Computed values

Ca2PdCu3Ge4 (P-4m2); r²SCAN; worst-axis resistivity scaling figure of merit ρ_0 × λ: 20.3 ×10⁻¹⁶ Ω m²
RaSrMgP2 (Cmc21); r2SCAN+rVV10; computed bandgap energy: 1.27 eV